First-principles data

low-density amorphous InGaZnO<sub>4</sub> (4.75 g/cm³), O atom (neighbours Ga at 1.83 Å (which has 4 O), Zn at 1.86 Å (3 O), Ga at 1.92 Å (3 O); 2.27 Å from the defect) at an O vacancy (charge 0; the missing O was bonded to 1 In, 1 Ga and 1 Zn; nearest metals Ga at 1.5 Å, In at 1.9 Å, Zn at 2.2 Å, Ga at 3.3 Å and Ga at 3.4 Å), 1 eV broadening, energy scale calibrated to ZnO's measured peak
functional: LAK with a full core hole on r2SCAN geometries
remark: not checked against measurements; a learned potential made the glass
cross section at the 1st of 2 maxima in the O K-edge NEXAFS spectrum: 0.97 Mb
O K-edge XAS peak cross-section (peak 2 of 2): 0.94 Mb